We ran r2SCAN meta-GGA on Ni5B2P [I4/mcm, #140] and found that its intraband plasma frequency is 4.10 eV, its root-mean-square Fermi velocity is 3.76 ×10⁵ m/s, its resistivity–mean free path product (ρλ) is 11.5 ×10⁻¹⁶ Ω m², its lowest free-carrier plasma energy is 3.50 eV, its ω_p,max is 4.37 eV and its resistivity–mean free path product along the best axis is 10.3 ×10⁻¹⁶ Ω m².

We ran r2SCAN meta-GGA on Ca3Ni3Si2 [Pnma] and found that its intraband plasma frequency is 2.27 eV, its root-mean-square Fermi velocity is 2.73 ×10⁵ m/s, its resistivity–mean free path product (ρλ) is 28.2 ×10⁻¹⁶ Ω m², its lowest free-carrier plasma energy is 1.14 eV, its ω_p,max is 3.18 eV and its resistivity–mean free path product along the best axis is 14.8 ×10⁻¹⁶ Ω m².

We ran r2SCAN meta-GGA on PdCuSn2 [P21/m, #11] and found that its intraband plasma frequency is 6.23 eV, its root-mean-square Fermi velocity is 9.28 ×10⁵ m/s, its resistivity–mean free path product (ρλ) is 12.3 ×10⁻¹⁶ Ω m², its lowest free-carrier plasma energy is 5.17 eV, its ω_p,max is 6.91 eV and its resistivity–mean free path product along the best axis is 10.4 ×10⁻¹⁶ Ω m².

When Ce4OS6 [P63mc] is calculated with r2SCAN meta-GGA, the intraband plasma frequency is 0.29 eV, the root-mean-square Fermi velocity is 0.21 ×10⁵ m/s, the resistivity–mean free path product (ρλ) is 153 ×10⁻¹⁶ Ω m², the lowest free-carrier plasma energy is 0.16 eV, the ω_p,max is 0.46 eV and the resistivity–mean free path product along the best axis is 74.0 ×10⁻¹⁶ Ω m².

When FeNiGe [P21/m, #11] is calculated with r2SCAN meta-GGA, the intraband plasma frequency is 4.59 eV, the root-mean-square Fermi velocity is 4.96 ×10⁵ m/s, the resistivity–mean free path product (ρλ) is 13.4 ×10⁻¹⁶ Ω m², the lowest free-carrier plasma energy is 3.71 eV, the ω_p,max is 5.57 eV and the resistivity–mean free path product along the best axis is 9.41 ×10⁻¹⁶ Ω m².

When Mn4SnTe8 [R-3m, #166] is calculated with r2SCAN+rVV10, the intraband plasma frequency is 2.40 eV, the root-mean-square Fermi velocity is 3.94 ×10⁵ m/s, the resistivity–mean free path product (ρλ) is 36.6 ×10⁻¹⁶ Ω m², the lowest free-carrier plasma energy is 2.09 eV, the ω_p,max is 2.53 eV and the resistivity–mean free path product along the best axis is 32.7 ×10⁻¹⁶ Ω m².

When TiCuZn [P4/nmm, #129] is calculated with r2SCAN meta-GGA, the intraband plasma frequency is 5.05 eV, the root-mean-square Fermi velocity is 7.01 ×10⁵ m/s, the resistivity–mean free path product (ρλ) is 13.9 ×10⁻¹⁶ Ω m², the lowest free-carrier plasma energy is 4.12 eV, the ω_p,max is 5.46 eV and the resistivity–mean free path product along the best axis is 12.2 ×10⁻¹⁶ Ω m².

When Nb4FeCo [I422] is calculated with r2SCAN meta-GGA, the intraband plasma frequency is 2.49 eV, the root-mean-square Fermi velocity is 2.12 ×10⁵ m/s, the resistivity–mean free path product (ρλ) is 20.0 ×10⁻¹⁶ Ω m², the lowest free-carrier plasma energy is 2.45 eV, the ω_p,max is 2.51 eV and the resistivity–mean free path product along the best axis is 19.6 ×10⁻¹⁶ Ω m².

When Ti8N5 [P-4m2, #115] is calculated with r2SCAN meta-GGA, the intraband plasma frequency is 2.83 eV, the root-mean-square Fermi velocity is 2.79 ×10⁵ m/s, the resistivity–mean free path product (ρλ) is 20.2 ×10⁻¹⁶ Ω m², the lowest free-carrier plasma energy is 2.81 eV, the ω_p,max is 2.87 eV and the resistivity–mean free path product along the best axis is 19.9 ×10⁻¹⁶ Ω m².

We ran r2SCAN meta-GGA on Fe4Co2GeSi [P-4m2, #115] and found that its intraband plasma frequency is 5.48 eV, its root-mean-square Fermi velocity is 4.39 ×10⁵ m/s, its resistivity–mean free path product (ρλ) is 9.38 ×10⁻¹⁶ Ω m², its lowest free-carrier plasma energy is 5.46 eV, its ω_p,max is 5.49 eV and its resistivity–mean free path product along the best axis is 9.24 ×10⁻¹⁶ Ω m².

When Ta4Nb3Mo [P4/mmm] is calculated with r2SCAN meta-GGA, the intraband plasma frequency is 7.48 eV, the root-mean-square Fermi velocity is 5.65 ×10⁵ m/s, the resistivity–mean free path product (ρλ) is 5.33 ×10⁻¹⁶ Ω m², the lowest free-carrier plasma energy is 6.47 eV, the ω_p,max is 7.94 eV and the resistivity–mean free path product along the best axis is 4.65 ×10⁻¹⁶ Ω m².

When Ti3FeRh2 [Cmmm, #65] is calculated with r2SCAN meta-GGA, the intraband plasma frequency is 4.38 eV, the root-mean-square Fermi velocity is 3.81 ×10⁵ m/s, the resistivity–mean free path product (ρλ) is 10.2 ×10⁻¹⁶ Ω m², the lowest free-carrier plasma energy is 3.81 eV, the ω_p,max is 4.76 eV and the resistivity–mean free path product along the best axis is 8.68 ×10⁻¹⁶ Ω m².

When full-Heusler Co2MnSn is calculated with r2SCAN meta-GGA, the intraband plasma frequency is 5.20 eV, the root-mean-square Fermi velocity is 5.98 ×10⁵ m/s, the resistivity–mean free path product (ρλ) is 11.8 ×10⁻¹⁶ Ω m² and the transport spin polarisation is 86 %.

We ran r2SCAN meta-GGA on Hf3Ge2 [P4/mbm] and found that its intraband plasma frequency is 3.40 eV, its root-mean-square Fermi velocity is 3.68 ×10⁵ m/s, its resistivity–mean free path product (ρλ) is 16.2 ×10⁻¹⁶ Ω m², its lowest free-carrier plasma energy is 3.23 eV, its ω_p,max is 3.72 eV and its resistivity–mean free path product along the best axis is 13.1 ×10⁻¹⁶ Ω m².

We ran r2SCAN meta-GGA on Mg6AgAu5 [Cmmm, #65] and found that its intraband plasma frequency is 7.90 eV, its root-mean-square Fermi velocity is 12.5 ×10⁵ m/s, its resistivity–mean free path product (ρλ) is 10.2 ×10⁻¹⁶ Ω m², its lowest free-carrier plasma energy is 7.67 eV, its ω_p,max is 8.08 eV and its resistivity–mean free path product along the best axis is 9.76 ×10⁻¹⁶ Ω m².

We ran r2SCAN meta-GGA on Ni6Ge2H [Fm-3m, #225] and found that its intraband plasma frequency is 3.49 eV, its root-mean-square Fermi velocity is 3.64 ×10⁵ m/s and its resistivity–mean free path product (ρλ) is 15.5 ×10⁻¹⁶ Ω m².